DFT results

At the r2SCAN meta-GGA level, MgAs2Se4 (C2/m) shows a K/μ of 1.55, a speed of sound (longitudinal) of 3.38 km s⁻¹, a sound velocity v$_T$ (shear mode) of 1.99 km s⁻¹, an average sound velocity of 2.21 km s⁻¹, a Debye temp. of 229 K and a κ$_{min}$ of 0.50 W m⁻¹ K⁻¹.